GaAuLa4O in Cmcm was studied in DFT-r2SCAN, where its average atomic basin volume of lanthanum from Bader analysis equals 25.4 Å^3, its average atomic basin volume of gold from Bader analysis equals 39.4 Å^3, its average atomic basin volume of gallium from Bader analysis equals 37.6 Å^3 and its average atomic basin volume of oxygen from Bader analysis equals 13.4 Å^3. Within r2SCAN+rVV10, Be2YCsCl8 in R-3 is found to have an average atomic basin volume of cesium from Bader analysis of 36.0 Å^3, an average atomic basin volume of yttrium from Bader analysis of 14.1 Å^3, an average atomic basin volume of beryllium from Bader analysis of 1.8 Å^3 and an average atomic basin volume of chlorine from Bader analysis of 31.0 Å^3. Within r2SCAN+rVV10, AlSi2Te6 in C2/c is found to have an average atomic basin volume of aluminum from Bader analysis of 8.5 Å^3, an average atomic basin volume of silicon from Bader analysis of 15.4 Å^3 and an average atomic basin volume of tellurium from Bader analysis of 42.7 Å^3. Within r2SCAN+U, PrNiO3 in Pnma is found to have an average atomic basin volume of praseodymium from Bader analysis of 15.9 Å^3, an average atomic basin volume of nickel from Bader analysis of 7.2 Å^3 and an average atomic basin volume of oxygen from Bader analysis of 11.0 Å^3. CuFeTi2 in Fm-3m was studied in DFT-r2SCAN, where its average atomic basin volume of titanium from Bader analysis equals 10.6 Å^3, its average atomic basin volume of iron from Bader analysis equals 18.0 Å^3 and its average atomic basin volume of copper from Bader analysis equals 16.5 Å^3. RhAu2Bi4 in C2/m was studied in r2SCAN+rVV10, where its average atomic basin volume of rhodium from Bader analysis equals 19.6 Å^3, its average atomic basin volume of gold from Bader analysis equals 24.7 Å^3 and its average atomic basin volume of bismuth from Bader analysis equals 25.9 Å^3. Within DFT-r2SCAN, Cu4PdLa2Ge3 in P-4m2 is found to have an average atomic basin volume of lanthanum from Bader analysis of 21.3 Å^3, an average atomic basin volume of palladium from Bader analysis of 19.6 Å^3, an average atomic basin volume of copper from Bader analysis of 14.7 Å^3 and an average atomic basin volume of germanium from Bader analysis of 19.9 Å^3. La2AuGa3Al4 in P-4m2 was studied in DFT-r2SCAN, where its average atomic basin volume of lanthanum from Bader analysis equals 23.1 Å^3, its average atomic basin volume of gold from Bader analysis equals 30.0 Å^3, its average atomic basin volume of gallium from Bader analysis equals 26.9 Å^3 and its average atomic basin volume of aluminum from Bader analysis equals 11.9 Å^3. Within r2SCAN+rVV10, C12H24MnN10O8 in P-1 is found to have an average atomic basin volume of manganese from Bader analysis of 10.3 Å^3, an average atomic basin volume of carbon from Bader analysis of 9.3 Å^3, an average atomic basin volume of oxygen from Bader analysis of 19.0 Å^3, an average atomic basin volume of nitrogen from Bader analysis of 13.5 Å^3 and an average atomic basin volume of hydrogen from Bader analysis of 3.2 Å^3. Ba2RbP5O15 in Pc was studied in DFT-r2SCAN, where its average atomic basin volume of rubidium from Bader analysis equals 26.6 Å^3, its average atomic basin volume of barium from Bader analysis equals 25.0 Å^3, its average atomic basin volume of phosphorus from Bader analysis equals 2.9 Å^3 and its average atomic basin volume of oxygen from Bader analysis equals 17.0 Å^3. Within r2SCAN+rVV10, HfAuBa2Te5 in Cmc2_1 is found to have an average atomic basin volume of barium from Bader analysis of 27.8 Å^3, an average atomic basin volume of gold from Bader analysis of 28.5 Å^3, an average atomic basin volume of hafnium from Bader analysis of 15.5 Å^3 and an average atomic basin volume of tellurium from Bader analysis of 40.6 Å^3. Within DFT-r2SCAN, GaCr6As in R-3 is found to have an average atomic basin volume of chromium from Bader analysis of 13.1 Å^3, an average atomic basin volume of gallium from Bader analysis of 17.4 Å^3 and an average atomic basin volume of arsenic from Bader analysis of 20.5 Å^3.